Computed values

Crystal, Space group, Case, Method, Remark, Result
tetragonal (P42/nmc) HfO2 with Sc on 6.25% of the cation sites and compensating vacancies on 1.56% of the O sites, -, "clamped to the polar phase's (111) plane at +2% biaxial strain, in its own lowest orientation, one quasi-random Hf30Sc2O63 cell", r2SCAN+rVV10, "this method missed its lab check; the tetragonal cell is distorted, and is tetragonal only on average", "mean static relative permittivity at constant strain 29.9; clamped out-of-plane static dielectric constant, with the fourfold axis tilted about 55° from the normal 24.6; smallest principal static relative permittivity, strain-clamped 18.5; intermediate principal component of the static permittivity tensor (clamped) 28.7; largest principal low-frequency dielectric constant, clamped (fixed strain) 42.3"
α-cristobalite SiO2(101) with 4.9 OCH3 per nm², -, surface Si atom (bonded to 4 O; 3.3 Å below the surface's top heavy atom; one of 4 alike), PBEsol ΔSCF on r2SCAN+rVV10 geometries, "its lab check passed, but had no case like this", "Si 2p3/2 binding energy (referenced to the vacuum level, calibrated to one measured line) 107.40 eV"
isolated system of one neutral copper atom and one neutral bismuth atom, -, "lowest state identified, atoms colliding head-on, vs. initial relative kinetic energy", scalar-relativistic r2SCAN, "not checked against measurements; lacks spin-orbit coupling, which matters here", distance of closest approach r0 at E = 1 eV 1.898 Å; distance of closest approach r0 at E = 3 eV 1.804 Å; distance of closest approach r0 at E = 10 eV 1.624 Å; distance of closest approach r0 at E = 30 eV 1.408 Å; distance of closest approach r0 at E = 100 eV 1.149 Å
rutile GeO2, P42/mnm, "Cu on Ge's site, in its lowest form at each charge", r2SCAN, not checked against measurements, "ε(−/2−) − Ev 2.15 eV; linear pressure coefficient of ε(-1/-2) − E_VBM 35 meV/GPa; shift per unit pressure of the (-1/-2) trap depth measured from the conduction band edge, EC − ET 16 meV/GPa"